When NaFeO₂ (space group No. 33) is calculated with HSE, the Eg^HSE06 is 4.66 eV.
When Ni2AsO6 (space group P312) is calculated with HSE, the Eg^HSE06 is 0.00 eV.
When Ba2Cu3O4Cl2 (space group I4/mmm) is calculated with HSE, the Eg^HSE06 is 2.09 eV.
When Mn₅O₈ (space group No. 12) is calculated with HSE, the Eg^HSE06 is 2.30 eV.
We ran HSE on brownmillerite Ca₂CoAlO₅ and found that its Eg^HSE06 is 0.00 eV.
We ran HSE on AgCuF₄ (space group No. 14) and found that its Eg^HSE06 is 0.00 eV.
We ran HSE on Sr₂MnO₃Cl (space group No. 129) and found that its Eg^HSE06 is 0.71 eV.
We ran HSE on Fe3CrO6 (space group Pc) and found that its Eg^HSE06 is 3.23 eV.
We ran HSE on Cs₂MnPdCl₆ (space group No. 166) and found that its Eg^HSE06 is 2.12 eV.
We ran HSE on LiVF₃ (space group No. 161) and found that its Eg^HSE06 is 3.77 eV.
When Tl3Ta3O6(BO3)2 (space group P-62m) is calculated with HSE, the Eg^HSE06 is 3.36 eV.
We ran HSE on LiFeTiO4 (space group Cm) and found that its Eg^HSE06 is 2.83 eV.
When MnSi2B2O8 (space group P-3) is calculated with HSE, the Eg^HSE06 is 6.71 eV.
When CsNaMn₂As₂ (space group No. 99) is calculated with HSE, the Eg^HSE06 is 1.14 eV.
We ran HSE on LiMnTe₂ (space group No. 122) and found that its Eg^HSE06 is 0.00 eV.
When TiNbO₄ (space group No. 12) is calculated with HSE, the Eg^HSE06 is 0.91 eV.
When CsBrCl (space group No. 139) is calculated with HSE, the Eg^HSE06 is 3.39 eV.
When Sr₂CuO₂F₂ (space group No. 139) is calculated with HSE, the Eg^HSE06 is 2.23 eV.
When LiAlVF6 (space group P-31c) is calculated with HSE, the Eg^HSE06 is 5.13 eV.
We ran HSE on LaFeMoO₆ (space group No. 11) and found that its Eg^HSE06 is 2.86 eV.
When MnUO₄ (space group No. 74) is calculated with HSE, the Eg^HSE06 is 1.96 eV.
We ran HSE on K₂Fe₆O₉ (space group No. 2) and found that its Eg^HSE06 is 2.32 eV.
We ran HSE on RbCoO2 (space group I-42d) and found that its Eg^HSE06 is 2.81 eV.
When ErNiO₃ (space group No. 14) is calculated with HSE (remark: 4f levels left out), the Eg^HSE06 is 1.16 eV.